Simulation summary

β-trisilicon tetranitride, Ta_i defect, charge +3, spin 1, about S6 symmetry, nucleus: Si with 4 N at 1.71 to 1.80 Å, 3.48 Å from the atom with the most spin, mean of 6 alike
functional: HSE06
remark: the isotropic part lacks core polarization
principal ²⁹Si hyperfine value (smallest in size): -7.21 MHz
principal ²⁹Si hyperfine value (middle in size): -7.40 MHz
principal ²⁹Si hyperfine value (largest in size): -9.18 MHz

diamond cubic elemental silicon, V_Si-V_Si, charge +1, spin 1/2, about C2h symmetry, nucleus: Si with 3 Si at 2.36 to 2.44 Å, 3.7 Å from the atom with the most spin, mean of 4 alike
functional: HSE06
remark: the ground state is unsure; not the lowest state that a search found; the isotropic part lacks core polarization
principal ²⁹Si hyperfine value (smallest in size): -23.1 MHz
principal ²⁹Si hyperfine value (middle in size): -26.2 MHz
principal ²⁹Si hyperfine value (largest in size): -27.8 MHz

quartz (silicon(IV) oxide) (P3221), Cu_Si defect, charge +1, spin 2, about C2 symmetry, nucleus: Si with 4 O at 1.59 to 1.69 Å, 3.36 Å from the atom with the most spin, mean of 2 alike
functional: HSE06
remark: a lower, rearranged state exists; the isotropic part lacks core polarization
principal ²⁹Si hyperfine value (smallest in size): 7.74 MHz
principal ²⁹Si hyperfine value (middle in size): 8.68 MHz
principal ²⁹Si hyperfine value (largest in size): 8.98 MHz

4H-carborundum, B_C-B_C, 4H polytype, charge +1, spin 1/2, on the quasi-cubic site of C and the quasi-cubic site of C, about C1 symmetry, nucleus: Si with 2 C at 1.83 to 1.84 Å and 2 B at 1.97 to 1.98 Å, 1.98 Å from the atom with the most spin
functional: HSE06
remark: probably depends on the cell's size; the isotropic part lacks core polarization
principal ²⁹Si hyperfine value (smallest in size): 8.32 MHz
principal ²⁹Si hyperfine value (middle in size): 12.5 MHz
principal ²⁹Si hyperfine value (largest in size): 20.2 MHz